Simulation summary

Cu (Fm-3m), Mo-Cl pair (Mo on Cu's site and Cl on Cu's site), 108-site supercell, 2.44 Å apart, on lattice sites 2.53 Å apart, sharing 4 host neighbours by RPBE on rescaled r2SCAN geometries (remark: the same calculation in r2SCAN missed its lab check on indium's pairs in Cu and Ag) → Eb (positive if bound) 0.073 eV
one Pd atom on free-standing monolayer 1T-HfSe2 with two Se vacancies, one in each face and as close as they can be by HSE06+rVV10 on r2SCAN+rVV10 geometries (remark: the same calculation in r2SCAN+rVV10 missed its lab check; the empty opening is metastable) → −ΔE_ads at the most stable site, relative to the free atom 4.95 eV, energy of the transition state for crossing the sheet, with the free atom as zero -3.98 eV, lowest-energy-site energy with respect to an adatom on the pristine monolayer -1.70 eV, energy at the through-sheet saddle point with respect to an adatom on the defect-free sheet -0.73 eV
one W atom adsorbed on 4% biaxially tensile-strained free-standing pristine monolayer 1H-WSe2 by RPBE on r2SCAN+rVV10 geometries (remark: the same calculation in r2SCAN+rVV10 missed its lab check) → −ΔE_ads at the most stable site, relative to the free atom 4.04 eV
lone Mn atom on a substrate-free pristine GaS single layer by r2SCAN+rVV10 (remark: this method missed its lab check) → −ΔE_ads at the most stable site, relative to the free atom 1.08 eV, energy of the transition state for crossing the sheet, with the free atom as zero 0.34 eV, energy relative to bulk Mn at its deepest site 2.38 eV, energy of the penetration transition state referenced to bulk Mn 3.79 eV